Simulation summary

gaseous SbMe2, name: dimethylantimony by B2GP-PLYP-D3(BJ)//ωB97X-D3(BJ) (remark: not checked against measurements) -> first vertical ionization energy 7.52 eV, adiabatic IE 7.48 eV, VEA 0.70 eV, electron affinity (adiabatic) 0.80 eV, VDE (anion) 0.79 eV
low-density non-crystalline InGaZnO4 (mass density 4.75 g/cm³), Ga atom (bonded to 4 O; 2.32 Å from the defect) at interstitial H (charge -1; as a hydroxyl; nearest metals Zn at 2.3 Å, Ga at 2.3 Å, In at 2.6 Å, In at 2.8 Å and In at 2.8 Å) by HSE06 on r²SCAN geometries (remark: such values missed their lab check; a learned potential made the glass; it may ionize in a larger cell; metals trap two of the electrons, and in HSE06 such forms are almost never as stable as charge +1; includes a lasting rearrangement of the glass) -> ⁷¹Ga quadrupolar coupling constant C_Q 13.2 MHz